First-principles data

r2SCAN+rVV10 predicts that Ba3Al2As4 [No. 15] has a formation energy per atom of -1.2 eV/atom.

r2SCAN+rVV10 predicts that a ScHf2Ge4VSe12(11-1) slab [No. 5] (remark: perhaps lowered by a distortion) has a surface energy γ of 0.3 J m⁻².

r²SCAN gives Sc5Ti4N7 [No. 12] a density ρ of 4.49 g/cm^3, a decomposition energy ΔE_d (compound minus competing phases) of 30 meV per atom, a cohesion energy of 6.40 eV/atom and a N(E_F) of 0.28 per eV per atom.

r2SCAN+rVV10 gives In2V3Cl8 [No. 166] a volume per atom of 26 A^3/atom.

HSE gives half-Heusler HfPtSn a calculated band gap of 1.2 eV.

r2SCAN+rVV10 predicts that BaHfSe2S [No. 62] has a formation energy per atom of -2.0 eV/atom.

r2SCAN+U predicts that K2FeSi3O9 [No. 2] (remark: the magnetic order is undecided) has a net magnetic moment μ of 0.3 μB/atom.

r²SCAN predicts that a Fe2PdCu(114) slab [No. 99] has a surface energy γ of 2.0 J m⁻².

r2SCAN+rVV10 predicts that BiIn2O2F5 [No. 62] has a density ρ of 7.27 g/cm^3, a decomposition energy ΔE_d (compound minus competing phases) of 52 meV per atom and a cohesion energy of 4.23 eV/atom.

r²SCAN gives a Co9Ga8Sn2(001) slab [No. 123] a surface energy γ of 0.5 J m⁻².

r²SCAN gives L12 LaPd3 [No. 221] a net magnetic moment μ of 0.0 μB/atom.

r2SCAN+rVV10 gives Pr3SiBr5 [C2/m] a volume per atom of 33 A^3/atom.

r2SCAN+rVV10 predicts that SrMg2Se3 [No. 164] has a volume per atom of 23 A^3/atom.

GGA-PBEsol gives Ce3Ru2ZnN [Fd-3m] a volume per atom of 18 A^3/atom.

r²SCAN gives BeSi5As2 [No. 115] a density ρ of 3.18 g/cm^3, a decomposition energy ΔE_d (compound minus competing phases) of 12 meV per atom and a cohesion energy of 4.24 eV/atom.

revTPSS gives Pd5Tl3 [No. 51] a net magnetic moment μ of 0.0 μB/atom.